substrate-free Hf0.5Zr0.5O2 film 6 cation layers thick, cut parallel to the (101) plane of the tetragonal P42/nmc crystal, indexed on a 3.6 × 3.6 × 5.2 Å cell, Hf and Zr in alternate planes, bare, doped with 1 La for Hf and 1 F for O per 45 Å² cell, dopants in the outermost cation layer by one-shot HSE06 on r²SCAN+rVV10 orbitals and geometries (remark: the same calculation in r2SCAN+rVV10 missed its lab check; the doped film is only metastable; the doped film is only metastable with the dopants in the middle) -> segregation energy from the film's middle (negative if favorable) -2.061 eV per La
unsupported (-111) nanosheet comprising 6 cationic layers of m-HfO2 (P21/c), 2 H2O adsorbed on each face and 2 La for Hf with 1 V_O, all per 44 Å² cell, dopants in the first cation plane at a face by PBEsol on r²SCAN+rVV10 geometries (remark: the same calculation in r2SCAN+rVV10 missed its lab check; includes a lasting rearrangement of the host) -> segregation energy from the film's middle (negative if favorable) -1.135 eV per La
a free-standing (101) film of 6 cation layers cut from tetragonal (P42/nmc) ZrO2, indexed on a 3.6 × 3.6 × 5.2 Å cell, with 2 H2O taken up on each face, doped with 1 La for Zr and 1 interstitial H per 45 Å² cell, dopants in the outermost cation layer by one-shot HSE06 on r²SCAN+rVV10 orbitals and geometries (remark: the same calculation in r2SCAN+rVV10 missed its lab check; includes a lasting rearrangement of the host) -> segregation energy from the film's middle (negative if favorable) -1.674 eV per La